GaAl4Sb5 [Cm]
functional: r2SCAN
lattice constant a: 7.559 angstrom
b lattice parameter: 21.84 angstrom
c-axis lattice parameter: 4.365 angstrom

BaPbSn2O6 [Fm-3m]
functional: PBEsol
ΔE_f: -1.88 eV/atom